Calculated properties

amorphous SiO2 with 4.1 OH per nm², band of the Si-H stretch of SiH3 bonded to O (the higher in wavenumber of 2 such; one mode per cell) at the reacting site before the step O-H* + O-SiH3* → (O)2SiH2* + H2 (earlier: SiH3(NiPr2) binds at O-H and loses NiPr2 as HNiPr2), 1.5 nm² cell by PBEsol (remark: not checked against measurements; one small patch, and a learned potential made the glass) -> I$_{IR}$ per cell (E ⊥ surface) 0.0 km/mol
otherwise H-terminated Si(001)-2×1, band of the antisymmetric Si-H stretch of SiH3 bonded to Ge (2 modes per cell) at the reacting site after the step SiH3CH3(g) → SiH3* + CH3* (at the two atoms of one dimer (bare Ge and bare Ge)), 2.4 nm² cell by PBEsol (remark: not checked against measurements; the product may have lower forms; rough, from few k-points) -> infrared intensity per cell, sum of the two in-plane polarizations 180 km/mol